Computed values

1. the reaction CH2CHCHCH2* → CH2CHCCH2* + H* on Mo(110): optB88-vdW//rev-vdW-DF2 (remark: the same calculation in rev-vdW-DF2 missed its lab check) ETS − EIS, with the adsorbed reactant as initial state 0.38 eV, transition-state energy referenced to the vapor-phase reactant -2.30 eV
2. breakdown of Ru(PF2)(PF3) already adsorbed on ruthenium (0001) into Ru(PF3)* and PF2*: optB88-vdW//rev-vdW-DF2 (remark: the same calculation in rev-vdW-DF2 missed its lab check) ETS − EIS, with the adsorbed reactant as initial state 0.76 eV
3. dissociation of adsorbed Ti(CH3)Cl3 into adsorbed Ti(CH3)Cl2 and adsorbed Cl on the Si-terminated (021) surface of C49-TiSi2 (indexed with a < c < b): r²SCAN+rVV10//rev-vdW-DF2 (remark: the same calculation in rev-vdW-DF2 missed its lab check; DFT didn't follow the whole path) ETS − EIS, with the adsorbed reactant as initial state 0.14 eV, transition-state energy referenced to the vapor-phase reactant -0.34 eV
4. the reaction Rh(CH2CHCH2)* → Rh(CH2CHCH)* + H* on Rh(211): RPBE//rev-vdW-DF2 ETS − EIS, with the adsorbed reactant as initial state 0.44 eV
5. SiH3Cl* → SiH2Cl* + H* on F-precovered, Si-terminated tetragonal MoSi2(112) (14.5 F/nm²), cell cross-section 1.24 nm^2: optB88-vdW//rev-vdW-DF2 (remark: the same calculation in rev-vdW-DF2 missed its lab check on clean surfaces' barriers; the surface itself rearranges; the layer has a lower arrangement that the search missed; the layer rearranges into a higher form than its reference, and a lower one may exist; may include a further rebuilding of the surface) ETS − EIS, with the adsorbed reactant as initial state 1.44 eV
6. CH3CH(CH2)OH* dissociation to CH3C(CH2)OH* + H* at the (111) surface of iridium: optB88-vdW//rev-vdW-DF2 (remark: the same calculation in rev-vdW-DF2 missed its lab check) ETS − EIS, with the adsorbed reactant as initial state 0.49 eV
7. reaction Ni(iPr-dad)* → Ni(CH3CH(CH3)NCHCNCH(CH3)CH3)* + H* on Si-terminated NiSi2(111), iPr-dad: 1,4-diisopropyl-1,4-diazabutadiene: optB88-vdW//rev-vdW-DF2 (remark: the same calculation in rev-vdW-DF2 missed its lab check) ETS − EIS, with the adsorbed reactant as initial state 1.10 eV
8. reaction Cu(dmap)2* → Cu(CH3N(CH3)CH2CH(CH2)O)(dmap)* + H* on Al-terminated θ-CuAl2(001) precovered with 15.9 Al per nm², 1.83 nm² cell, dmap: 1-dimethylamino-2-propoxide: optB88-vdW//rev-vdW-DF2 (remark: the same calculation in rev-vdW-DF2 missed its lab check on clean surfaces' barriers; an adsorbed state may be short-lived; the surface itself rearranges; only an estimate, as no saddle converged) ETS − EIS, with the adsorbed reactant as initial state 2.25 eV
9. reaction AlCpCl2* → AlCpCl* + Cl* on Al-terminated Al3Ta(110): r²SCAN+rVV10//rev-vdW-DF2 (remark: the same calculation in rev-vdW-DF2 missed its lab check; the top lies below the separated reactants or products) ETS − EIS, with the adsorbed reactant as initial state 0.52 eV, transition-state energy referenced to the vapor-phase reactant -1.94 eV
10. reaction Ni(dmap)2* → Ni(dmap)* + dmap* on Al/Ni-terminated NiAl(110), dmap: 1-dimethylamino-2-propoxide: r²SCAN+rVV10//rev-vdW-DF2 (remark: the same calculation in rev-vdW-DF2 missed its lab check; the barrier may be far too high, as the path may not begin at the reactant's lowest pose; DFT didn't follow the whole path) ETS − EIS, with the adsorbed reactant as initial state 1.10 eV, transition-state energy referenced to the vapor-phase reactant -1.40 eV
11. CCHCHCHCC* → CHCHCHCC* + C* on the Mo/N-terminated β-Mo2N(001) surface: optB88-vdW//rev-vdW-DF2 (remark: the same calculation in rev-vdW-DF2 missed its lab check) ETS − EIS, with the adsorbed reactant as initial state 0.97 eV
12. the reaction Al(CH2CHCH2)Cl2* → AlCl2* + CH2CHCH2* on Al/Rh-terminated RhAl(110): r²SCAN+rVV10//rev-vdW-DF2 (remark: the same calculation in rev-vdW-DF2 missed its lab check) ETS − EIS, with the adsorbed reactant as initial state 0.25 eV, transition-state energy referenced to the vapor-phase reactant -2.61 eV
13. TiHCl3_ads → TiCl3_ads + H_ads on aluminum-terminated Al3Ti(110): rev-vdW-DF2 (remark: this method missed its lab check) ETS − EIS, with the adsorbed reactant as initial state 0.76 eV
14. reaction SiH2SiH2* → 2 SiH2* on Si-terminated MnP-type RhSi(011) (axes b < a < c): rev-vdW-DF2 (remark: this method missed its lab check) ETS − EIS, with the adsorbed reactant as initial state 0.58 eV